First-principles data

Calculations on trigonal Ir3RhPt2 intermetallic (P3m1) with PBEsol yield a mean atomic volume of 14 Å³/atom.

With PET-OMat-S (machine-learned potential), we obtain for hexagonal Co4ZnGaN2 (cobalt zinc gallium nitride) (P-6m2) a mean atomic volume of 10 Å³/atom.